First-principles data

Task: estimate the DFT-r2SCAN result for a defect pair of N at a substitutional site and Mg at a substitutional site in diamond (C) (q = -1) (remark: such values missed their lab check; one k-point can split like atoms by about 0.3 eV).
Answer: initial-state E$_B$(defective) − E$_B$(pristine) for C 1s, averaged over 3 atoms 1.9 Å from the defect center 0.58 eV, initial-state E$_B$(defective) − E$_B$(pristine) for C 1s, averaged over 3 atoms 2.3 Å from the defect center -4.05 eV, initial-state E$_B$(defective) − E$_B$(pristine) for C 1s, averaged over 5 atoms 2.6 Å from the defect center -0.41 eV, initial-state E$_B$(defective) − E$_B$(pristine) for C 1s, averaged over 2 atoms 2.7 Å from the defect center -0.95 eV, initial-state E$_B$(defective) − E$_B$(pristine) for C 1s, averaged over 3 atoms 3.1 Å from the defect center -0.41 eV and initial-state E$_B$(defective) − E$_B$(pristine) for C 1s, averaged over 3 atoms 3.4 Å from the defect center -1.08 eV

Q: What does DFT-r2SCAN give for Be on Si's site next to Ge on Si's site in 4H-SiC (P63mc) (4H polytype, charge -2, on the Si site with 4 C at 1.89 to 1.90 Å) (remark: such values missed their lab check)?
A: The initial-state C 1s core-level binding energy shift relative to the pristine crystal for an atom 3.4 Å from the defect center is -0.62 eV, the initial-state E$_B$(defective) − E$_B$(pristine) for Si 2p, averaged over 4 atoms 4.0 Å from the defect center is -0.92 eV and the initial-state Si 2p core-level binding energy shift relative to the pristine crystal for an atom 4.5 Å from the defect center is -0.93 eV.